Computed values

According to r²SCAN, AlAuPdSc (F-43m) has a reflectance trough wavelength of 420 nm and a reflectivity at the dip of 30 %.
At the r²SCAN level, In<sub>2</sub>CuAsS<sub>2</sub> (I-4m2) shows a reflectance trough wavelength of 660 nm and a reflectivity at the dip of 25 %.
According to r2SCAN+rVV10, Bi<sub>2</sub>ZnLa (P4/nmm) has a reflectance trough wavelength of 440 nm and a reflectivity at the dip of 55 %.
At the r²SCAN level, Au<sub>4</sub>Mg<sub>2</sub>CaSr (R-3m) shows a reflectance trough wavelength of 610 nm and a reflectivity at the dip of 59 %.
According to r²SCAN, HfTiMn2 (P4/mmm) has a reflectance trough wavelength of 470 nm and a reflectivity at the dip of 39 %.
According to r2SCAN+U+rVV10, CuAgRb<sub>2</sub>Br<sub>4</sub>Cl<sub>2</sub> (I4/mmm) has a reflectance trough wavelength of 400 nm and a reflectivity at the dip of 2 %.
According to r²SCAN, Ga<sub>10</sub>NiY<sub>2</sub> (I4/mmm) has a reflectance trough wavelength of 410 nm and a reflectivity at the dip of 60 %.
According to r²SCAN, ordered MgIn<sub>0.2</sub>Ga<sub>0.8</sub> (P4/mmm) has a reflectance trough wavelength of 520 nm and a reflectivity at the dip of 45 %.